{"formula": "(110)-oriented triclinic Ni2Ti13 surface", "sg": "P-1", "case": "8.3 Å thick", "xc": "LDA", "remark": "doubtful: it includes the strain energy of another functional's geometry", "surface energy σ [J/m^2]": 2.30}
{"formula": "WTa3", "case": "(110) surface slab, ≈9-Å-thick layer", "xc": "HISS", "average DOS within approximately ±0.2 eV of the Fermi level [states/eV per atom]": 0.833}
{"formula": "(100)-oriented monoclinic SnGaBa2As surface", "sg": "P21/m", "case": "7.5 Å thick", "xc": "HSE12s+SOC", "calculated band gap [eV]": 0.15}
{"formula": "tetragonal AlNi12As3", "sg": "P4/mmm", "xc": "HSE06", "average DOS within approximately ±0.4 eV of the Fermi level [states/eV per atom]": 0.421}
{"formula": "tetragonal IrTaHf2", "sg": "P4/mmm", "xc": "SevenNet-l3i5 (machine-learned potential)", "remark": "doubtful: it relaxed to a cell whose proportions differ from the given one's by over 8%", "G_VRH [GPa]": 24.79, "modulus of elasticity (Hill average) [GPa]": 71.01, "single-crystal elastic constant C11 [GPa]": 197.7, "single-crystal elastic constant C12 [GPa]": 173.4, "single-crystal elastic constant C13 [GPa]": 165.5, "single-crystal elastic constant C33 [GPa]": 177.9}
{"formula": "monoclinic NiCo8PdCu", "sg": "Cm", "xc": "HSE06", "remark": "doubtful: it relaxed to a cell whose proportions differ from the given one's by over 8%", "average DOS within approximately ±0.4 eV of the Fermi level [states/eV per atom]": 0.279, "near-EF spin polarization [%]": -23.25, "maximum atom-resolved spin moment [μ_B]": 2.322, "ΔE_mix vs. C2/m Pd2Co8Ni and C2/m Cu2Co8Ni [meV per atom]": -21.50}
{"formula": "cubic ZrHf3C4", "sg": "Pm-3m", "case": "neutral C monovacancy (V_C) (next to 4 Hf and 2 Zr), calculated in a cell of 32 atoms", "xc": "r2SCAN+SOC", "average DOS within approximately ±0.4 eV of the Fermi level [states/eV per atom]": 0.174}
{"formula": "tetragonal Rh2Ir3", "sg": "I4/mmm", "case": "neutral Ir monovacancy (V_Ir) (next to 8 Ir and 4 Rh), 25-atom cell, Rh-rich growth conditions", "xc": "TPSS", "remark": "doubtful: it includes the strain energy of another functional's geometry", "E_form [eV]": 1.95}
{"formula": "tetragonal Zn4Cr", "sg": "I4/m", "xc": "r2SCAN", "cell volume per atom [Å³/atom]": 14.3}
{"formula": "tetragonal AgPd6Hf", "sg": "P4/mmm", "case": "Cu dopant on an Ag site (Cu_Ag), 1-in-4 replacement", "xc": "HSE12s", "average DOS within approximately ±0.4 eV of the Fermi level [states/eV per atom]": 0.494}
{"formula": "Ba2Sr6Ca", "sg": "C2/m", "case": "(001) surface, 11.9 Å film", "xc": "PBEsol", "work function [eV]": 2.33}
{"formula": "Pd7Au2", "sg": "P-31m", "case": "neutral Au-on-Pd antisite (next to 2 Au and 10 Pd), 27-atom cell", "xc": "PBEsol", "average DOS within approximately ±0.4 eV of the Fermi level [states/eV per atom]": 1.355}